Calculated properties

| crystal | space group | case | theory | calculated bandgap energy [eV] | measured |
|---|---|---|---|---|---|
| trigonal Ta₂CN | P3m1 | (0001) plane strained biaxially by -2% | DFT (r2SCAN) | 0.00 | - |
| trigonal TaNb₅S₆ | P3̄1m | (0001) plane strained biaxially by +3% | HISS | 0.00 | - |
| 15R-zinc(II) sulfide | - | +3.6% strain applied along the [112̄0] axis | HSE12s | 3.46 | unstrained ZnS (cubic, F-43m): band gap = 3.8 eV (single crystal) |
| La2NiSi3 | Pmm2 | on the lattice of Sr2NiSi3 | hybrid DFT (HSE06) | 0.00 | - |
| trigonal HfSn₃SSe₇ | P3m1 | (0001) plane strained biaxially by +1.2% | rVV10 | 0.31 | - |
| orthorhombic Ca₂ZnTe₂S | Immm | - | DFT (r2SCAN) | 1.02 | - |
| triclinic Ga₂Si₂S₃O₃ | P1 | - | DD-r2SCANH | 3.55 | - |
| monoclinic CaIn₄Bi₂ | C2/m | - | BLYP | 0.00 | - |
| monoclinic InB₃N₄ | Cm | (001) plane strained biaxially by +1% | MS1 | 1.08 | - |
| Mg3Zn5S5Te3 | P3m1 | - | M06-2X | 3.75 | - |
| rhombohedral ScAlN₂ | R3̄m | at 10 GPa | hybrid DFT (HSE06) | 1.78 | - |
| cubic RhPdCuAl | F4̄3m | (111) plane strained biaxially by +1% | r2SCAN+D3(BJ) | 0.00 | - |
| orthorhombic CsCdCuSe₂ | Cmme | - | DD-RSH-CAM | 3.49 | - |
| hexagonal Sr₂AuCuAs₂ | P6̄m2 | - | TM | 0.00 | - |
| orthorhombic Ca₂CuAuZn₄Sn₂ | Amm2 | - | HISS+SOC | 0.00 | - |
| tetragonal BaLa₂Hg₃ | P4/mmm | - | HSEsol | 0.00 | - |